Simulation summary

Calculations on a neutral Rh vacancy (site 1 of 3) in V3Rh5 (space group Amm2, orthorhombic) (32-atom cell) with PBEsol+DMFT yield a maximum long-time d-shell magnetic moment in the paramagnetic phase of 0.616 μ_B and a max. instantaneous d moment of 1.982 μ_B.

Calculations on AgSn2Sb (space group R-3m, rhombohedral) with PBEsol yield a DOS within ~0.2 eV of E_F of 0.426 states/eV per atom, an average v_F of 9.523 10⁵ m/s, an isotropic shear modulus μ (Hill approximation) of 15.85 GPa, a Hill-averaged Young's modulus of 43.80 GPa, an elastic stiffness coefficient c11 of 84.69 GPa and an elastic stiffness coefficient c12 of 45.71 GPa.

With HSEsol, we obtain for TaTi2O6 (space group P42/mnm, tetragonal) a largest atomic spin magnetic moment of 0.376 μ_B.

With HISS+SOC, we obtain for a (001) film of AuIn (about 13 Å thick, with Ag for the outermost In) a calculated band gap of 0.0 eV.

With MACE-MPA-0 (machine-learned potential), we obtain for Mg3Zn3S5Se (space group P1) an isotropic shear modulus μ (Hill approximation) of 24.07 GPa, a Hill-averaged Young's modulus of 63.73 GPa, a highest Gamma-point phonon wavenumber of the calculated cell of 335.3 cm-1, a ΔH_mix relative to Zn6S5Se (R3) and Mg6S5Se (R3) of 4.828 meV/atom, an isotropic Poisson ratio (VRH) of 0.324 and a v_L (polycrystal) of 5.403 km s⁻¹.

Calculations on a nanosheet of HfSnPtS6 (space group P312, trigonal) (2 layers) with optB88-vdW yield a CBM depth below vacuum of 5.1 eV.

Calculations on In3Ga3P2Sb4 (space group Cm, monoclinic) with BEEF-vdW yield a DOS within ~0.4 eV of E_F of 0.116 states/eV per atom.

Calculations on the HfAs(001) surface (space group Cmcm, orthorhombic) (17.5 Å film) with BEEF-vdW yield a DOS within ~0.2 eV of E_F of 0.427 states/eV per atom.